DFT results

WC gives In2Al4N3As3 (space group P3m1) (+3% shear strain between [0001] and [1-100]) a calculated VBM–CBM gap of 0.00 eV.
In experiments on MoSe2 (2H, P63/mmc) at ambient pressure, the band gap is 1.1 eV (indirect). hybrid DFT (HSE06) gives MoSe2 (space group P-6m2) (at 2 GPa) a calculated VBM–CBM gap of 1.33 eV.
As measured, unstrained Nb5Ge3 (I4/mcm) has a band gap of 0 eV (a metal, no gap). HSE12s predicts that Nb₅Ge₃ (space group I4/mcm) (+0.5% biaxial strain in the (100) plane) has a calculated VBM–CBM gap of 0.00 eV.
DFT-PBEsol gives Zn₅MgSe₂Te₄ (space group P3m1) (+1.5% uniaxial strain along [1-100]) a calculated VBM–CBM gap of 0.66 eV.
hybrid DFT (HSE06) predicts that AlZr₃N (space group Cmcm) (+0.8% biaxial strain in the (010) plane) has a calculated VBM–CBM gap of 0.00 eV.
HSE06+D3(BJ) gives C14N2H6SeS (space group P1) (at 4.5 GPa) a calculated VBM–CBM gap of 2.02 eV.
r2SCAN+rVV10 predicts that Ni₃P₂ (space group P-4m2) (+2% uniaxial strain along [100]) has a calculated VBM–CBM gap of 0.00 eV.
In the lab, SrSnO3 (orthorhombic perovskite, Pnma) shows a band gap of 4.27 eV (indirect). revM06 predicts that tetragonal strontium tin oxide (space group I4/mcm) has a calculated VBM–CBM gap of 5.83 eV.
DFT (r2SCAN) gives hexasodium disilicate (space group P2/c) (+2% biaxial strain in the (001) plane) a calculated VBM–CBM gap of 3.96 eV.
When Zn3P2 (P42/nmc) is measured, the band gap is 1.5 eV (300 K, direct). PBE0@PBE gives alpha-trizinc diphosphide (space group P4₂/nmc) a calculated VBM–CBM gap of 1.76 eV.
DSH predicts that UH2O4 (space group Cmce) has a calculated VBM–CBM gap of 5.96 eV.
hybrid DFT (HSE06) predicts that ordered Mo₀.₇₅W₀.₂₅O₃ (space group Cm) has a calculated VBM–CBM gap of 2.98 eV.
DFT (r2SCAN) gives Ti₃Ta₂ZrGe₂Si (space group Amm2) a calculated VBM–CBM gap of 0.00 eV.
HSEsol predicts that HgSn₂PbSe₄ (space group Cmmm) has a calculated VBM–CBM gap of 0.00 eV.
hybrid DFT (HSE06) predicts that CoRuAg14 (space group Cmmm) has a calculated VBM–CBM gap of 0.00 eV.
DFT (r2SCAN) gives Ti₃S₄Te₂ (space group P-3m1) a calculated VBM–CBM gap of 0.00 eV.
hybrid DFT (HSE06) predicts that PdPt₂LaCa₂Ge₃ (space group Amm2) (on the lattice of Ca2LaPt2PdSn3) has a calculated VBM–CBM gap of 0.00 eV.
When U3Si (I4/mcm) is measured, the band gap is 0 eV (metallic, no gap). DFT (r2SCAN) gives triuranium silicide (space group I4/mmm) a calculated VBM–CBM gap of 0.00 eV.
OFR2 predicts that NiCs₂Te₂ (space group C2/m) has a calculated VBM–CBM gap of 0.60 eV.
DFT (LDA) predicts that copper(I) dicyanamide (space group Cmcm) has a calculated VBM–CBM gap of 1.57 eV.
MS1 gives NiAuPt₄Co₂ (space group P4mm) a calculated VBM–CBM gap of 0.00 eV.
hybrid DFT (HSE06) predicts that V₂HgZnO₇ (space group C2) (C2 order with 100% unlike pairs) has a calculated VBM–CBM gap of 3.44 eV.
r2SCAN+rVV10 gives HfSn3S6Se2 (space group P3m1) a calculated VBM–CBM gap of 0.69 eV.
DFT (r2SCAN) gives FeSeO (space group P2₁/c) (+1.2% biaxial strain in the (100) plane) a calculated VBM–CBM gap of 1.03 eV.
DFT-PBEsol predicts that Al₅Cu₄Mn (space group P4/mmm) (-2.25% biaxial strain in the (100) plane, other dimensions held) has a calculated VBM–CBM gap of 0.00 eV.
vdW-DF2 predicts that Ag₂LaO₄ (space group I4₁/a) (+1.5% biaxial strain in the (001) plane, other dimensions held) has a calculated VBM–CBM gap of 0.00 eV.
HSE06+D3(BJ) gives CH₇N₇O₄ (space group Pc) (+3.6% biaxial strain in the (001) plane) a calculated VBM–CBM gap of 4.02 eV.
DFT-PBEsol predicts that Pt₄IrCo (space group Cmmm) has a calculated VBM–CBM gap of 0.00 eV.
r2SCAN+D3(BJ)-ATM predicts that ordered ZrI₂.₅Cl₀.₅ (space group Amm2) has a calculated VBM–CBM gap of 0.16 eV.
Measurements on unstrained BaSi2 (phase not stated) find a band gap of 1.3 eV (indirect, approximate). vdW-DF-C09 gives trigonal BaSi2 (space group P-3m1) (+1.6% uniaxial strain along [11-20], other dimensions held) a calculated VBM–CBM gap of 0.00 eV.
hybrid DFT (HSE06) gives Ni₄Fe₅Si₃ (space group Imm2) (Imm2 order with 83% unlike pairs) a calculated VBM–CBM gap of 0.00 eV.
hybrid DFT (HSE06) predicts that InAg₆Ni₃Sb (space group Cm) has a calculated VBM–CBM gap of 0.00 eV.